## C (carbon) (space group Fd-3m), boron-beryllium pair (B<sub>C</sub>–Be<sub>C</sub>), charge 0, spin 1/2, about Cs symmetry, nucleus: C with 4 C at 1.52 to 1.56 Å, 1.52 Å from the atom with the most spin
r2SCAN on HSE06 geometries results
remark: probably depends on the cell's size; in a test radical the isotropic part was over 25% off the all-electron value
A<sub>iso</sub>(¹³C): -2.92 MHz
anisotropic ¹³C HFC A<sub>aniso</sub> (A∥ = A<sub>iso</sub> + 2A_aniso): 2.28 MHz

## 4H-silicon carbide (space group P6<sub>3</sub>mc), substitutional platinum on the silicon site, 4H polytype, charge -1, spin 3/2, on the hexagonal site of Si, about C3v symmetry, nucleus: C with 3 Si at 1.84 Å and 1 Pt at 2.09 Å, 2.09 Å from the atom with the most spin
hybrid DFT (HSE06) results
A<sub>iso</sub>(¹³C): 13.1 MHz
anisotropic ¹³C HFC A<sub>aniso</sub> (A∥ = A<sub>iso</sub> + 2A_aniso): 6.13 MHz
spin-up minus spin-down electron count in the atom's Voronoi cell: 0.256 electrons
local s-channel spin population (PAW-sphere projection): 0.009 electrons
p-projected spin magnetization within the atom's PAW sphere: 0.115 electrons